Within HSE06 on r2SCAN geometries, an O atom (bonded to 3 In and 1 Zn; 2.50 Å from the defect) at an O vacancy (charge +2; the missing O was bonded to 4 In; nearest metals In at 2.1 Å, In at 2.2 Å, In at 2.3 Å, In at 2.3 Å and In at 3.4 Å) in non-crystalline In-Zn oxide of metal composition In:Zn = 5:1 (remark: such values missed their lab check; a learned potential made the glass; includes a lasting rearrangement of the glass) is found to have a ¹⁷O NMR quadrupolar coupling parameter C_Q of 2.51 MHz. Within r2SCAN+rVV10//rev-vdW-DF2, CH3C(CH2)NH2 on Cu(111) (remark: the same calculation in rev-vdW-DF2 missed its lab check) is found to have an adsorption energy, with more negative values meaning stronger binding of -1.08 eV and a formation energy referenced to gas-phase CH4, NH3 and H2 of 2.57 eV. an O vacancy with added 2 H near the interface of amorphous Al2O3 on β-Ga2O3(-201) (1.1 Å into the a-Al2O3 from interface 1) was studied in r2SCAN (remark: one site in one model; a lower structure may be missing; the passivant doesn't stay bonded at the defect; a nearby site is lower; a lower state of another sort isn't counted; includes a wider rearrangement of the stack; its depth differs with its charge; not checked against measurements), where its binding energy (positive if bound) relative to 2 separate atoms of interstitial H 5.3 Å into the amorphous Al2O3 (Fermi level at the VBM of β-Ga2O3) equals -3.61 eV. Within HSE06 on r2SCAN+rVV10 geometries, m-phase HfO2 (P21/c), Y dopant at 6.25% of cation sites, O vacancies at 1.56% (charge-compensating) and 3.12% (uncompensated) of O sites (no applied stress, one SQS realization with cell contents Hf30Y2O61) (remark: not checked against measurements) is found to have a theoretical E_g (counting any defect levels) of 1.56 eV.